Relaxed structures from a DFT study of the reaction O-H* + GeCl4 + NMe3 → O-GeCl3* + NMe3·HCl (first ligand exchange) on α-cristobalite SiO2(101) with 4.9 single silanols per nm²

They can include metastable forms, forms that only their symmetry keeps from distorting, and reference structures, such as a clean host or a free molecule. Many lattices were held, and may come from another functional. Learned potentials proposed many of the starting structures, and made any amorphous part.

A slab (3 C, 4 Cl, 1 Ge, 25 H, 1 N, 64 O and 32 Si atoms), relaxed in r2SCAN+rVV10 with the first 40 atoms held:
130
Lattice="12.8567 0 0 -2.0524 12.6918 0 0 0 25" pbc="T T F"
H 7.08 2.814 6
H 3.353 5.987 6
H -0.375 9.16 6
H 8.755 12.333 6
H 1.73 0.184 6.474
H 10.859 3.357 6.474
H 7.132 6.53 6.474
H 3.405 9.703 6.474
O 5.86 1.102 7.332
O 2.133 4.275 7.332
O 11.262 7.448 7.332
O 7.535 10.621 7.332
Si 6.589 2.542 7.355
Si 2.862 5.715 7.355
Si -0.866 8.888 7.355
Si 8.264 12.061 7.355
Si 2.254 0.295 7.843
O 9.267 0.518 7.774
Si 11.383 3.467 7.843
O 5.539 3.691 7.774
Si 7.656 6.64 7.843
O 1.812 6.864 7.774
Si 3.929 9.813 7.843
O 10.941 10.037 7.774
O 0 2.816 7.898
O 9.129 5.989 7.898
O 5.402 9.162 7.898
O 1.675 12.335 7.898
Si 5.232 0.017 8.345
O 2.383 1.84 8.29
Si 1.505 3.19 8.345
O 11.512 5.013 8.29
Si 10.634 6.363 8.345
O 7.785 8.186 8.29
Si 6.907 9.536 8.345
O 4.058 11.358 8.29
O 7.806 2.577 8.414
O 4.078 5.75 8.414
O 0.351 8.923 8.414
O 9.481 12.096 8.414
Si 9.108 1.724 8.847
Si 5.375 4.891 8.844
O 10.412 2.676 8.866
O 6.682 5.842 8.87
Si 1.653 8.067 8.858
O 2.955 9.023 8.866
Si 10.774 11.239 8.85
O -0.772 12.186 8.87
O 5.286 0.631 9.836
O 1.542 3.801 9.841
O 10.688 6.977 9.836
O 6.908 10.175 9.829
O 8.914 1.176 10.35
O 5.139 4.281 10.322
O 10.508 10.681 10.344
O 1.486 7.51 10.368
O 0.139 2.067 11.236
O 9.26 5.271 11.23
O 1.779 11.619 11.215
Si 4.64 0.331 11.279
Si 0.901 3.498 11.287
Si 10.053 6.687 11.287
O 5.551 8.445 11.252
Si 6.284 9.892 11.292
O 3.598 1.525 11.62
O 9.021 7.877 11.634
O -0.126 4.681 11.667
O 5.239 11.049 11.695
Si 5.695 4.457 11.828
Si 9.403 1.322 11.883
Si 1.967 7.683 11.91
O -0.328 10.159 11.928
Si 11.057 10.807 11.859
O 7.166 3.812 11.964
O 10.88 0.692 12.071
O 3.447 7.08 12.137
O 5.815 6.01 12.227
Si 8.677 4.245 12.337
Si 1.176 10.597 12.324
O -1.654 12.356 12.327
O 5.763 0.325 12.435
Si 12.418 1.05 12.364
O 9.53 2.871 12.366
O 2.063 3.473 12.42
O 11.211 6.675 12.414
Si 5.009 7.405 12.374
O 2.036 9.235 12.365
O 7.487 9.904 12.375
Si 3.42 2.666 12.749
O 8.363 0.525 12.8
O 4.692 3.658 12.826
Si -0.314 5.833 12.799
O 0.936 6.856 12.837
Si 8.779 9.017 12.757
O 10.061 10.003 12.849
Si 5.056 12.188 12.851
O 12.553 1.765 13.829
O 8.781 5.048 13.754
O 1.248 11.289 13.796
O 5.249 8.012 13.86
H 1.012 12.222 13.86
H 6.17 8.186 14.104
H 0.573 1.759 14.231
O 3.182 1.936 14.198
O 8.419 8.296 14.175
H -0.619 4.197 14.267
O -0.471 5.15 14.261
H 8.715 7.38 14.262
O 4.993 11.633 14.335
H 8.98 4.545 14.553
H 3.93 1.92 14.802
H 4.339 11.004 14.81
Cl 7.043 2.286 15.187
H 3.285 8.324 15.276
H 1.874 9.406 15.272
Cl 9.849 0.151 15.673
C 2.748 9.087 15.839
N 3.63 10.235 16.055
H 2.041 11.584 16.177
H 5.332 9.038 16.276
Ge 8.697 1.743 16.402
Cl 9.94 3.481 16.507
H 2.414 8.659 16.799
C 4.815 9.835 16.812
C 2.925 11.306 16.752
H 3.584 12.175 16.844
H 5.491 10.688 16.909
H 4.548 9.474 17.818
H 2.611 10.996 17.762
Cl 7.979 1.274 18.339

A slab (3 C, 4 Cl, 1 Ge, 25 H, 1 N, 64 O and 32 Si atoms), relaxed in r2SCAN+rVV10 with the first 40 atoms held:
130
Lattice="12.8567 0 0 -2.0524 12.6918 0 0 0 25" pbc="T T F"
H 7.08 2.814 6
H 3.353 5.987 6
H -0.375 9.16 6
H 8.755 12.333 6
H 1.73 0.184 6.474
H 10.859 3.357 6.474
H 7.132 6.53 6.474
H 3.405 9.703 6.474
O 5.86 1.102 7.332
O 2.133 4.275 7.332
O 11.262 7.448 7.332
O 7.535 10.621 7.332
Si 6.589 2.542 7.355
Si 2.862 5.715 7.355
Si -0.866 8.888 7.355
Si 8.264 12.061 7.355
Si 2.254 0.295 7.843
O 9.267 0.518 7.774
Si 11.383 3.467 7.843
O 5.539 3.691 7.774
Si 7.656 6.64 7.843
O 1.812 6.864 7.774
Si 3.929 9.813 7.843
O 10.941 10.037 7.774
O 0 2.816 7.898
O 9.129 5.989 7.898
O 5.402 9.162 7.898
O 1.675 12.335 7.898
Si 5.232 0.017 8.345
O 2.383 1.84 8.29
Si 1.505 3.19 8.345
O 11.512 5.013 8.29
Si 10.634 6.363 8.345
O 7.785 8.186 8.29
Si 6.907 9.536 8.345
O 4.058 11.358 8.29
O 7.806 2.577 8.414
O 4.078 5.75 8.414
O 0.351 8.923 8.414
O 9.481 12.096 8.414
Si 9.107 1.721 8.842
Si 5.376 4.891 8.844
Si 1.655 8.067 8.85
O 10.407 2.68 8.865
O 6.681 5.845 8.867
O 2.954 9.025 8.867
Si 10.775 11.238 8.853
O -0.772 12.186 8.867
O 5.304 0.647 9.822
O 1.544 3.798 9.845
O 10.683 6.958 9.843
O 6.863 10.205 9.826
O 8.924 1.115 10.321
O 5.146 4.294 10.322
O 10.533 10.674 10.349
O 1.497 7.496 10.355
Si 4.621 0.373 11.248
O 0.104 2.105 11.238
O 1.745 11.667 11.182
Si 0.906 3.512 11.301
O 9.227 5.338 11.338
Si 10.063 6.72 11.313
O 5.574 8.459 11.253
Si 6.293 9.914 11.31
O 3.606 1.586 11.562
O 9.071 7.948 11.634
O -0.086 4.732 11.673
Si 9.44 1.322 11.839
Si 5.703 4.458 11.831
O 5.231 11.02 11.832
Si 1.996 7.699 11.88
Si 11.08 10.833 11.864
O 7.164 3.79 11.955
O -0.306 10.17 11.962
O 10.895 0.661 12.052
O 3.472 7.093 12.137
O 9.581 2.884 12.215
O 5.848 6.018 12.222
O 2.087 9.266 12.292
Si 1.206 10.619 12.291
O -1.611 12.388 12.287
O 5.737 0.329 12.404
Si 12.423 1.06 12.364
O 2.049 3.455 12.45
Si 8.674 4.212 12.357
O 11.237 6.707 12.424
Si 5.039 7.406 12.362
O 7.517 9.941 12.358
O 8.361 0.579 12.771
Si 3.429 2.67 12.756
O 4.663 3.709 12.813
Si -0.277 5.879 12.806
O 0.964 6.92 12.845
Si 8.806 9.07 12.77
O 10.089 10.05 12.874
Si 5.045 12.271 12.856
O 12.544 1.751 13.831
O 1.367 11.262 13.784
O 8.783 4.832 13.858
O 5.262 8.035 13.852
H 1.212 12.212 13.891
H 6.185 8.218 14.093
H 0.557 1.772 14.245
O 3.278 1.874 14.171
O 8.408 8.337 14.17
O -0.372 5.241 14.289
H 8.8 7.472 14.342
H 12.062 4.38 14.372
O 4.928 11.862 14.426
H 8.642 4.198 14.574
H 4.108 1.806 14.683
H 3.057 7.886 14.844
H 1.593 8.917 14.87
H 3.629 10.194 15.126
Cl 6.269 1.855 15.332
Cl 9.417 1.792 15.539
C 2.427 8.532 15.451
Ge 7.907 0.193 15.647
Cl 7.433 11.296 15.703
N 3.247 9.678 15.934
H 4.962 8.48 16.132
H 1.567 10.927 16.093
H 2.061 7.992 16.324
C 4.408 9.193 16.737
C 2.408 10.631 16.715
H 5.036 10.04 17.002
H 3.015 11.492 16.986
H 4.014 8.713 17.633
H 2.064 10.115 17.612
Cl 5.217 12.589 17.712

A slab (3 C, 4 Cl, 1 Ge, 25 H, 1 N, 64 O and 32 Si atoms), relaxed in r2SCAN+rVV10 with the first 40 atoms held:
130
Lattice="12.8567 0 0 -2.0524 12.6918 0 0 0 25" pbc="T T F"
H 7.08 2.814 6
H 3.353 5.987 6
H -0.375 9.16 6
H 8.755 12.333 6
H 1.73 0.184 6.474
H 10.859 3.357 6.474
H 7.132 6.53 6.474
H 3.405 9.703 6.474
O 5.86 1.102 7.332
O 2.133 4.275 7.332
O 11.262 7.448 7.332
O 7.535 10.621 7.332
Si 6.589 2.542 7.355
Si 2.862 5.715 7.355
Si -0.866 8.888 7.355
Si 8.264 12.061 7.355
Si 2.254 0.295 7.843
O 9.267 0.518 7.774
Si 11.383 3.467 7.843
O 5.539 3.691 7.774
Si 7.656 6.64 7.843
O 1.812 6.864 7.774
Si 3.929 9.813 7.843
O 10.941 10.037 7.774
O 0 2.816 7.898
O 9.129 5.989 7.898
O 5.402 9.162 7.898
O 1.675 12.335 7.898
Si 5.232 0.017 8.345
O 2.383 1.84 8.29
Si 1.505 3.19 8.345
O 11.512 5.013 8.29
Si 10.634 6.363 8.345
O 7.785 8.186 8.29
Si 6.907 9.536 8.345
O 4.058 11.358 8.29
O 7.806 2.577 8.414
O 4.078 5.75 8.414
O 0.351 8.923 8.414
O 9.481 12.096 8.414
Si 9.106 1.717 8.849
Si 5.38 4.893 8.849
Si 1.649 8.069 8.841
Si 10.778 11.239 8.847
O 10.406 2.678 8.865
O 6.68 5.851 8.868
O 2.957 9.018 8.87
O -0.772 12.191 8.866
O 5.266 0.651 9.825
O 1.55 3.822 9.837
O 10.63 6.998 9.832
O 6.94 10.159 9.829
O 8.93 1.106 10.332
O 5.197 4.316 10.346
O 1.431 7.488 10.332
O 10.563 10.657 10.335
Si 4.676 0.405 11.301
O 0.163 2.135 11.264
Si 0.933 3.554 11.305
Si 10.068 6.794 11.332
Si 6.374 9.982 11.325
O 1.861 11.671 11.331
O 9.285 5.381 11.395
O 5.623 8.551 11.432
O 5.334 11.178 11.626
O 3.645 1.598 11.652
O -0.084 4.749 11.687
O 9.074 7.996 11.731
Si 9.494 1.318 11.837
Si 2.029 7.662 11.818
Si -1.691 10.844 11.825
Si 5.753 4.503 11.854
O 3.503 7.01 11.912
O -0.226 10.169 11.904
O 10.956 0.657 12.013
O 7.216 3.845 12.023
O 9.635 2.891 12.168
O -1.518 12.407 12.209
Si 12.484 1.05 12.348
O 5.881 6.063 12.264
O 2.151 9.206 12.276
O 5.866 0.466 12.384
O 2.101 3.544 12.434
Si 8.75 4.223 12.379
O 11.312 6.813 12.363
Si 5 7.409 12.375
O 7.585 10.065 12.384
Si 1.275 10.563 12.357
O 8.462 0.603 12.85
Si 3.457 2.734 12.791
O 4.716 3.75 12.843
Si -0.267 5.927 12.785
O 1.064 6.855 12.838
Si 8.864 9.168 12.834
Si 5.132 12.307 12.775
O 10.175 10.118 12.866
O 12.566 1.656 13.85
O 8.951 4.769 13.901
O 4.894 7.891 13.932
O 1.368 11.065 13.898
H 1.063 11.951 14.119
H 0.579 1.865 14.208
O 4.929 11.519 14.166
O 3.224 2.066 14.257
O -0.435 5.359 14.295
O 8.594 8.499 14.274
H 5.447 8.587 14.347
H 11.55 5.007 14.508
H 8.588 4.23 14.609
H 2.374 5.68 14.56
H 4.024 1.776 14.731
H 1.439 7.861 14.886
H 8.044 8.992 14.904
H 3.807 7.46 15.143
Cl 6.136 1.3 15.604
H 3.731 5.124 15.583
C 2.815 5.714 15.555
C 1.944 8.01 15.838
N 3.144 7.128 15.885
H 2.269 9.045 15.937
Ge 5.11 11.931 15.864
Cl 6.164 9.739 16.048
H 2.097 5.338 16.284
Cl 8.956 0.13 16.629
H 1.279 7.736 16.657
H 4.754 6.645 17.156
C 3.844 7.243 17.191
Cl 3.577 11.238 17.225
H 4.1 8.288 17.36
H 3.179 6.874 17.973

A slab (3 C, 4 Cl, 1 Ge, 25 H, 1 N, 64 O and 32 Si atoms), relaxed in r2SCAN+rVV10 with the first 40 atoms held:
130
Lattice="12.8567 0 0 -2.0524 12.6918 0 0 0 25" pbc="T T F"
H 7.08 2.814 6
H 3.353 5.987 6
H -0.375 9.16 6
H 8.755 12.333 6
H 1.73 0.184 6.474
H 10.859 3.357 6.474
H 7.132 6.53 6.474
H 3.405 9.703 6.474
O 5.86 1.102 7.332
O 2.133 4.275 7.332
O 11.262 7.448 7.332
O 7.535 10.621 7.332
Si 6.589 2.542 7.355
Si 2.862 5.715 7.355
Si -0.866 8.888 7.355
Si 8.264 12.061 7.355
Si 2.254 0.295 7.843
O 9.267 0.518 7.774
Si 11.383 3.467 7.843
O 5.539 3.691 7.774
Si 7.656 6.64 7.843
O 1.812 6.864 7.774
Si 3.929 9.813 7.843
O 10.941 10.037 7.774
O 0 2.816 7.898
O 9.129 5.989 7.898
O 5.402 9.162 7.898
O 1.675 12.335 7.898
Si 5.232 0.017 8.345
O 2.383 1.84 8.29
Si 1.505 3.19 8.345
O 11.512 5.013 8.29
Si 10.634 6.363 8.345
O 7.785 8.186 8.29
Si 6.907 9.536 8.345
O 4.058 11.358 8.29
O 7.806 2.577 8.414
O 4.078 5.75 8.414
O 0.351 8.923 8.414
O 9.481 12.096 8.414
Si 9.107 1.719 8.84
Si 5.379 4.892 8.848
Si 1.646 8.066 8.846
Si 10.777 11.238 8.846
O 10.408 2.677 8.868
O 6.682 5.848 8.868
O 2.955 9.017 8.869
O -0.772 12.19 8.866
O 5.285 0.65 9.827
O 1.551 3.81 9.841
O 10.653 6.985 9.834
O 6.927 10.174 9.835
O 8.919 1.098 10.317
O 5.202 4.293 10.339
O 1.408 7.491 10.335
O 10.548 10.66 10.332
Si 4.683 0.345 11.286
O 0.19 2.105 11.282
Si 0.953 3.529 11.314
Si 10.111 6.757 11.338
O 5.688 8.424 11.31
Si 6.394 9.875 11.33
O 1.88 11.607 11.252
O 9.349 5.328 11.389
O 3.642 1.515 11.676
O -0.054 4.717 11.723
O 9.104 7.946 11.73
Si 9.513 1.279 11.808
Si 5.779 4.457 11.842
O 3.52 6.985 11.817
Si 2.044 7.63 11.813
Si -1.697 10.814 11.82
O 5.308 11.004 11.763
O -0.229 10.139 11.861
O 10.97 0.606 11.957
O 7.251 3.809 11.986
O 9.649 2.836 12.195
O -1.51 12.373 12.233
Si 12.484 1.014 12.343
O 5.885 6.002 12.282
Si 5.01 7.363 12.326
O 2.156 9.18 12.28
Si 1.272 10.531 12.303
O 5.871 0.371 12.383
O 2.136 3.498 12.427
Si 8.78 4.187 12.37
O 11.356 6.788 12.366
O 7.587 9.955 12.409
O 8.484 0.524 12.801
Si 3.483 2.684 12.783
O 4.771 3.655 12.827
Si -0.225 5.907 12.815
Si 5.148 12.238 12.783
O 1.11 6.822 12.857
Si 8.892 9.094 12.862
O 10.182 10.079 12.86
O 4.842 7.944 13.813
O 1.352 11.121 13.819
O 12.491 1.609 13.852
O 8.96 4.743 13.889
H 0.925 11.97 13.982
H 0.448 1.984 14.201
O 3.258 2.026 14.262
O -0.427 5.336 14.32
O 8.713 8.426 14.304
O 4.963 11.714 14.324
H 5.541 8.321 14.401
H 11.531 5.059 14.532
H 8.597 4.206 14.6
H 2.741 8.908 14.662
H 4.056 1.912 14.79
H 7.989 8.67 14.915
H 3.195 6.572 14.962
Cl 6.827 1.975 15.404
C 2.562 9.022 15.727
Ge 5.448 12.632 15.715
C 3.089 6.647 16.041
H 1.514 8.834 15.965
H 2.852 10.025 16.034
Cl 7.523 12.665 16.04
H 4.419 8.261 16.205
Cl 6.275 9.036 16.162
H 2.063 6.422 16.334
N 3.41 8.038 16.449
H 3.786 5.968 16.533
Cl 4.38 11.979 17.426
C 3.321 8.212 17.918
H 2.29 8.05 18.236
H 3.644 9.223 18.161
H 3.987 7.496 18.397

A slab (3 C, 4 Cl, 1 Ge, 25 H, 1 N, 64 O and 32 Si atoms), relaxed in r2SCAN+rVV10 with the first 40 atoms held:
130
Lattice="12.8567 0 0 -2.0524 12.6918 0 0 0 25" pbc="T T F"
H 7.08 2.814 6
H 3.353 5.987 6
H -0.375 9.16 6
H 8.755 12.333 6
H 1.73 0.184 6.474
H 10.859 3.357 6.474
H 7.132 6.53 6.474
H 3.405 9.703 6.474
O 5.86 1.102 7.332
O 2.133 4.275 7.332
O 11.262 7.448 7.332
O 7.535 10.621 7.332
Si 6.589 2.542 7.355
Si 2.862 5.715 7.355
Si -0.866 8.888 7.355
Si 8.264 12.061 7.355
Si 2.254 0.295 7.843
O 9.267 0.518 7.774
Si 11.383 3.467 7.843
O 5.539 3.691 7.774
Si 7.656 6.64 7.843
O 1.812 6.864 7.774
Si 3.929 9.813 7.843
O 10.941 10.037 7.774
O 0 2.816 7.898
O 9.129 5.989 7.898
O 5.402 9.162 7.898
O 1.675 12.335 7.898
Si 5.232 0.017 8.345
O 2.383 1.84 8.29
Si 1.505 3.19 8.345
O 11.512 5.013 8.29
Si 10.634 6.363 8.345
O 7.785 8.186 8.29
Si 6.907 9.536 8.345
O 4.058 11.358 8.29
O 7.806 2.577 8.414
O 4.078 5.75 8.414
O 0.351 8.923 8.414
O 9.481 12.096 8.414
Si 1.645 8.065 8.849
Si 9.105 1.718 8.856
O 10.408 2.674 8.866
Si 5.377 4.895 8.856
O 6.683 5.846 8.866
O 2.955 9.013 8.868
Si 10.784 11.239 8.851
O -0.774 12.198 8.865
O 5.26 0.653 9.826
O 1.532 3.829 9.825
O 10.658 7.009 9.821
O 6.948 10.149 9.837
O 1.381 7.494 10.336
O 8.916 1.146 10.358
O 5.17 4.356 10.367
O 10.616 10.665 10.352
O 0.054 2.164 11.223
O 9.22 5.326 11.226
O 1.766 11.651 11.228
Si 4.601 0.381 11.269
Si 0.854 3.574 11.26
Si 9.99 6.753 11.262
O 5.454 8.512 11.259
Si 6.273 9.912 11.281
O 3.576 1.585 11.608
O -0.163 4.779 11.596
O 8.964 7.953 11.601
O 5.268 11.137 11.583
Si 9.374 1.346 11.899
Si 5.635 4.552 11.908
Si 1.904 7.664 11.856
Si 11.084 10.886 11.888
O 3.371 7.013 11.979
O 7.117 3.954 12.118
O 10.853 0.748 12.156
O -0.305 10.275 12.165
O 9.477 2.912 12.286
O 2.06 9.222 12.265
O -1.664 12.454 12.263
O 5.752 0.384 12.401
Si 12.402 1.132 12.371
O 2.01 3.57 12.393
Si 8.666 4.306 12.364
O 5.731 6.105 12.353
O 11.152 6.773 12.385
Si 4.872 7.473 12.365
O 7.422 9.894 12.426
Si 1.255 10.621 12.38
Si 3.338 2.714 12.746
Si -0.398 5.896 12.748
O 4.599 3.723 12.837
O 0.88 6.886 12.84
Si 8.782 9.071 12.764
O 10.01 10.122 12.821
Si 5.024 12.209 12.784
O 8.339 0.547 12.851
O -0.226 1.828 13.834
O 8.868 5.011 13.823
O 4.979 8.135 13.845
O 1.528 11.303 13.837
H 4.797 9.081 13.937
H 9.781 5.07 14.145
H 2.452 11.283 14.134
H 0.686 1.796 14.16
O 2.992 1.995 14.169
O -0.758 5.163 14.158
O 8.689 8.378 14.225
O 4.741 11.436 14.161
H 3.374 1.123 14.323
H -0.442 4.258 14.277
H 8.375 7.467 14.269
H 7.977 11.443 14.721
H 5.462 11.44 15.001
Cl 7.005 2.529 15.152
H 9.564 0.304 15.438
H 6.909 9.409 15.469
C 7.651 11.933 15.64
Cl 6.328 5.903 15.752
N 6.376 11.349 16.076
C 6.52 9.914 16.353
H 8.426 11.807 16.408
Ge 7.215 4.142 16.51
H 5.543 9.496 16.605
H 7.755 0.419 16.994
Cl 9.259 4.445 16.991
H 7.211 9.742 17.189
C 5.838 12.056 17.24
H 4.869 11.629 17.504
H 6.512 11.972 18.102
Cl 6.214 3.598 18.305

A slab (3 C, 4 Cl, 1 Ge, 25 H, 1 N, 64 O and 32 Si atoms), relaxed in r2SCAN+rVV10 with the first 40 atoms held:
130
Lattice="12.8567 0 0 -2.0524 12.6918 0 0 0 25" pbc="T T F"
H 7.08 2.814 6
H 3.353 5.987 6
H -0.375 9.16 6
H 8.755 12.333 6
H 1.73 0.184 6.474
H 10.859 3.357 6.474
H 7.132 6.53 6.474
H 3.405 9.703 6.474
O 5.86 1.102 7.332
O 2.133 4.275 7.332
O 11.262 7.448 7.332
O 7.535 10.621 7.332
Si 6.589 2.542 7.355
Si 2.862 5.715 7.355
Si -0.866 8.888 7.355
Si 8.264 12.061 7.355
Si 2.254 0.295 7.843
O 9.267 0.518 7.774
Si 11.383 3.467 7.843
O 5.539 3.691 7.774
Si 7.656 6.64 7.843
O 1.812 6.864 7.774
Si 3.929 9.813 7.843
O 10.941 10.037 7.774
O 0 2.816 7.898
O 9.129 5.989 7.898
O 5.402 9.162 7.898
O 1.675 12.335 7.898
Si 5.232 0.017 8.345
O 2.383 1.84 8.29
Si 1.505 3.19 8.345
O 11.512 5.013 8.29
Si 10.634 6.363 8.345
O 7.785 8.186 8.29
Si 6.907 9.536 8.345
O 4.058 11.358 8.29
O 7.806 2.577 8.414
O 4.078 5.75 8.414
O 0.351 8.923 8.414
O 9.481 12.096 8.414
Si 10.774 11.237 8.848
Si 9.107 1.719 8.853
O 10.408 2.677 8.865
Si 5.378 4.891 8.858
O 6.681 5.846 8.866
Si 1.651 8.069 8.858
O 2.959 9.017 8.866
O -0.774 12.187 8.868
O 5.292 0.644 9.827
O 1.531 3.825 9.829
O 10.666 7.002 9.824
O 6.928 10.169 9.827
O 10.507 10.659 10.331
O 8.928 1.144 10.352
O 5.179 4.333 10.365
O 1.45 7.54 10.376
O 0.082 2.137 11.226
O 9.185 5.327 11.207
O 5.484 8.492 11.246
O 1.754 11.658 11.191
Si 4.61 0.372 11.262
Si 0.869 3.555 11.27
Si 9.977 6.739 11.251
Si 6.26 9.918 11.268
O 3.589 1.591 11.558
O -0.146 4.764 11.618
O 8.95 7.938 11.584
O 5.239 11.118 11.608
Si 11.036 10.834 11.848
Si 9.386 1.36 11.891
Si 5.63 4.519 11.912
Si 1.895 7.75 11.921
O -0.349 10.201 11.97
O 10.859 0.759 12.158
O 7.115 3.938 12.155
O 3.37 7.142 12.166
O 9.496 2.93 12.261
O 5.716 6.082 12.324
O -1.693 12.394 12.254
O 5.746 0.377 12.413
Si 12.417 1.099 12.367
O 2.024 3.55 12.403
Si 8.666 4.307 12.364
O 11.127 6.743 12.391
Si 4.924 7.486 12.394
O 1.99 9.297 12.378
O 7.426 9.936 12.392
Si 1.151 10.692 12.354
Si 3.346 2.669 12.741
Si -0.399 5.895 12.749
Si 8.735 9.054 12.739
O 8.327 0.584 12.827
O 4.596 3.695 12.848
O 0.851 6.919 12.848
O 10.021 10.034 12.83
Si 5.036 12.234 12.774
O 1.233 11.518 13.729
O -0.172 1.788 13.826
O 8.911 5.02 13.817
O 5.143 8.209 13.847
H 3.23 0.913 14.101
H 0.749 1.759 14.132
O 3.019 1.864 14.119
H 9.825 4.987 14.139
O -0.745 5.184 14.177
H 8.686 7.401 14.249
H 6.055 8.203 14.177
O 8.399 8.319 14.156
H 4.887 10.538 14.194
O 4.888 11.503 14.214
H -0.403 4.294 14.326
H 1.281 10.988 14.653
H 1.238 8.375 15.147
H 2.879 9.023 15.324
Cl 9.235 11.801 15.358
Cl 9.91 2.308 15.636
C 1.896 8.96 15.795
H -0.652 9.685 15.808
N 1.345 10.305 15.968
H 3.198 11.214 16.333
C -0.022 10.262 16.489
Ge 11.096 0.828 16.57
H -0.418 11.278 16.55
H 1.995 8.441 16.759
C 2.216 11.133 16.803
H 1.789 12.135 16.887
Cl 0.162 1.599 17.052
H -0.064 9.803 17.487
H 2.327 10.71 17.812
Cl 10.159 0.269 18.39

A slab (3 C, 4 Cl, 1 Ge, 25 H, 1 N, 64 O and 32 Si atoms), relaxed in r2SCAN+rVV10 with the first 40 atoms held:
130
Lattice="12.8567 0 0 -2.0524 12.6918 0 0 0 25" pbc="T T F"
H 7.08 2.814 6
H 3.353 5.987 6
H -0.375 9.16 6
H 8.755 12.333 6
H 1.73 0.184 6.474
H 10.859 3.357 6.474
H 7.132 6.53 6.474
H 3.405 9.703 6.474
O 5.86 1.102 7.332
O 2.133 4.275 7.332
O 11.262 7.448 7.332
O 7.535 10.621 7.332
Si 6.589 2.542 7.355
Si 2.862 5.715 7.355
Si -0.866 8.888 7.355
Si 8.264 12.061 7.355
Si 2.254 0.295 7.843
O 9.267 0.518 7.774
Si 11.383 3.467 7.843
O 5.539 3.691 7.774
Si 7.656 6.64 7.843
O 1.812 6.864 7.774
Si 3.929 9.813 7.843
O 10.941 10.037 7.774
O 0 2.816 7.898
O 9.129 5.989 7.898
O 5.402 9.162 7.898
O 1.675 12.335 7.898
Si 5.232 0.017 8.345
O 2.383 1.84 8.29
Si 1.505 3.19 8.345
O 11.512 5.013 8.29
Si 10.634 6.363 8.345
O 7.785 8.186 8.29
Si 6.907 9.536 8.345
O 4.058 11.358 8.29
O 7.806 2.577 8.414
O 4.078 5.75 8.414
O 0.351 8.923 8.414
O 9.481 12.096 8.414
Si 1.647 8.066 8.846
Si 10.784 11.239 8.848
Si 9.104 1.719 8.859
O 10.409 2.673 8.866
Si 5.373 4.895 8.853
O 6.684 5.841 8.868
O 2.956 9.016 8.866
O -0.774 12.198 8.865
O 5.278 0.66 9.821
O 1.501 3.815 9.836
O 10.689 6.991 9.828
O 6.961 10.136 9.843
O 1.402 7.496 10.333
O 10.62 10.649 10.343
O 8.908 1.162 10.367
O 5.121 4.359 10.355
O 9.229 5.311 11.221
O 1.785 11.64 11.191
Si 4.617 0.37 11.258
O 0.061 2.169 11.296
Si 0.865 3.576 11.299
Si 10.027 6.722 11.266
O 5.499 8.467 11.265
Si 6.296 9.878 11.289
O 3.583 1.56 11.604
O 8.998 7.929 11.584
O 5.297 11.103 11.602
O -0.137 4.787 11.67
Si 1.949 7.674 11.843
Si 9.375 1.337 11.91
Si 5.637 4.51 11.882
Si -1.739 10.869 11.868
O 7.118 3.881 11.981
O 3.405 6.996 11.962
O 10.849 0.717 12.135
O -0.269 10.258 12.132
O 2.124 9.234 12.242
O -1.658 12.432 12.247
O 9.475 2.899 12.335
Si 8.64 4.278 12.328
Si 1.289 10.614 12.349
O 5.763 0.351 12.394
Si 12.392 1.102 12.401
O 2.052 3.559 12.397
O 5.762 6.053 12.369
O 11.161 6.739 12.416
Si 4.908 7.43 12.371
O 7.449 9.846 12.438
Si 8.821 9.048 12.739
Si 3.36 2.681 12.754
O 4.636 3.675 12.84
Si -0.341 5.928 12.81
O 0.912 6.945 12.838
O 10.068 10.075 12.813
Si 5.036 12.189 12.789
O 8.344 0.531 12.862
O 8.819 4.95 13.803
O 5.008 8.094 13.848
O 1.537 11.311 13.806
O 12.541 1.705 13.902
H 8.493 5.851 13.937
H 4.784 9.03 13.941
H 2.455 11.288 14.122
H 3.307 1.022 14.248
H 0.579 1.904 14.21
O 3.05 1.95 14.174
O 8.677 8.308 14.19
O 4.745 11.417 14.167
O -0.469 5.319 14.301
H 11.647 4.731 14.486
H 9.492 8.231 14.696
H 8.068 11.096 14.685
H 5.5 11.368 14.952
H 9.753 0.062 15.183
Cl 6.772 3.018 15.429
C 7.771 11.721 15.526
H 6.841 9.248 15.645
Cl 10.24 2.939 15.861
N 6.463 11.279 16.023
H 8.536 11.656 16.313
C 6.508 9.883 16.467
Ge 8.4 3.703 16.591
H 7.932 0.484 16.681
Cl 8.42 5.818 16.777
H 5.508 9.569 16.775
C 5.984 12.167 17.082
H 7.195 9.761 17.317
H 5.006 11.828 17.428
H 6.678 12.193 17.933
Cl 8.148 2.936 18.563
